DFT results

DFT-r2SCAN run on N dangling bond (backed by three Ga) with S in place of the N near the interface of SiO2 on the polar faces of GaN, 1.0 Å into the GaN from interface 2, the N face, (000-1), of GaN against SiO2 (remark: one site in one model; not checked against measurements) finished: passivation reaction energy (negative if exothermic) exchanging atoms with orthorhombic S8 and N2 molecules (Fermi level at mid-gap of GaN) = -1.41 eV
HISS run on N dangling bond (backed by two Ga and one Al) with S in place of the N near the interface of Al2O3 on Al0.25Ga0.75N(0001), 1.3 Å into the Al0.25Ga0.75N from interface 2, the N face, (000-1), of Al0.25Ga0.75N against Al2O3 (remark: one site in one model; not checked against measurements) finished: passivation reaction energy (negative if exothermic) exchanging atoms with orthorhombic S8 and N2 molecules (Fermi level at mid-gap of Al0.25Ga0.75N) = -1.66 eV
DFT-r2SCAN run on an N dangling bond (backed by two Si) with S in place of the N near the interface of Si3N4 on Si(001), 0.6 Å into the amorphous Si3N4 from interface 2 (remark: one site in one model; not checked against measurements) finished: passivation reaction energy (negative if exothermic) exchanging atoms with orthorhombic S8 and N2 molecules (Fermi level at mid-gap of Si) = 1.20 eV